DFT results

Q: What does r²SCAN give for 197Au Mössbauer spectroscopy of YAu3Zn3 (R-3, No. 148)?
A: The Mössbauer quadrupole splitting of gold is 1.72 mm/s, the electric field gradient (EFG) Vzz at gold nuclei is 16.2 ×10²¹ V/m² and the asymmetry parameter of the electric field gradient at Au is 0.04.

Task: estimate the r²SCAN result for CaH2P2O7 (C2/c, No. 15) (at a temperature of 600 K).
Answer: grain-interior phonon thermal conductivity parallel to a at 100 nm grain size 2.1 W/(m K), lattice contribution to the thermal conductivity along b within one grain of size 100 nm 2.1 W/(m K) and lattice thermal conductivity κL of an individual 100 nm crystallite along the c axis 1.7 W/(m K)

Q: What does r2SCAN+rVV10 with HSE06 band edges give for a SrAg5(10-10) [P6/mmm] contact to tin monosulfide (100) [Pnma] (remark: this method failed a lab check: a barrier's change between two metals on one substrate)?
A: The n-type barrier height is 0.09 eV.

Task: estimate the HSE result for a strontium interstitial in SrAu2O4 (I4_1/a, No. 88) (remark: further charges may be stable).
Answer: (2+/0) transition level above the valence band 1.58 eV and (2+/0) transition level below the conduction band 1.67 eV

Task: estimate the r2SCAN + SOC result for ScInIrO6 (P-31c, No. 163).
Answer: magnetocrystalline anisotropy energy per unit volume 6.80 MJ/m³ and MAE 4.5 meV per magnetic atom

Q: What does r²SCAN give for LaPtCuGa5 (Imm2, No. 44)?
A: The electric field gradient (EFG) Vzz at platinum nuclei is 3.62 ×10²¹ V/m² and the asymmetry parameter of the electric field gradient at Pt is 0.25.

Q: What does r²SCAN give for Ca3Ge2 (P4/mbm, No. 127)?
A: The plasma frequency is 1.28 eV, the RMS Fermi velocity is 2.02 ×10⁵ m/s, the product of electrical resistivity ρ and carrier mean free path λ is 69.2 ×10⁻¹⁶ Ω m², the minimum plasma frequency is 0.92 eV, the largest principal value of ωp is 1.80 eV and the electrical resistivity times electron mean free path (ρ·λ) for transport along the best axis is 42.2 ×10⁻¹⁶ Ω m².

Task: estimate the HSE result for KTl2Pa3S8 (R3m, No. 160).
Answer: calculated energy band gap 0.30 eV

Q: What does r²SCAN give for Li2V2SeS3 (P3m1, No. 156)?
A: The net spin moment is 0.00 μB/atom.

Q: What does r2SCAN + SOC give for PbMnIrO6 (P-31c, No. 163)?
A: The magnetocrystalline anisotropy energy per unit volume is 21.5 MJ/m³ and the MAE is 7.9 meV per magnetic atom.

Q: What does HSE06 + SOC give for K2Pt (Fm-3m, No. 225) (remark: The holes are so heavy that they may hop rather than move in bands, which the calculation assumes)?
A: The intrinsic electrical conductivity divided by the relaxation time at 900 K is 0.00081 ×10¹⁸ per Ω m s.

Task: estimate the r²SCAN result for the 193Ir Mössbauer spectrum of LaRuIr2Ga4 (R-3m).
Answer: Mössbauer quadrupole splitting of iridium -0.19 mm/s, electric field gradient (EFG) Vzz at iridium nuclei -1.23 ×10²¹ V/m² and asymmetry parameter of the electric field gradient at Ir 0.00

Task: estimate the r2SCAN+U result for NiV(PO4)2 (P21/m).
Answer: root mean square displacement (RMSD) of P along the crystallographic a axis at 298 K 0.066 Å, u_rms(P) along b at 298 K 0.066 Å, r.m.s. amplitude of thermal vibration of P along the c-axis at T = 298 K 0.061 Å, root mean square displacement (RMSD) of O along the crystallographic a axis at 298 K 0.079 Å, u_rms(O) along b at 298 K 0.084 Å and r.m.s. amplitude of thermal vibration of O along the c-axis at T = 298 K 0.079 Å

Task: estimate the r²SCAN result for Nb6FeP2 (P-62m, No. 189).
Answer: mean local plus induced spin moment per Fe atom 0.81 Bohr magnetons

Task: estimate the r2SCAN+rVV10 result for Ba4AgAu (C2/c, No. 15).
Answer: DOS at EF 0.84 per eV per atom and Sommerfeld constant without mass enhancement 11.82 mJ/(mol K²)

Task: estimate the HSE result for an interstitial silver atom in amorphous lanthanum-silicon-oxygen (18.2 at.% La, 18.2 at.% Si and 63.6 at.% O) (site average) (remark: this method failed its lab check; a learned potential made the glass).
Answer: (2+/1+) double donor level above the valence band 0.90 eV, (2+/1+) double donor level below the conduction band 4.93 eV, (1+/0) donor level above the valence band 4.45 eV and (1+/0) donor level below the conduction band 1.39 eV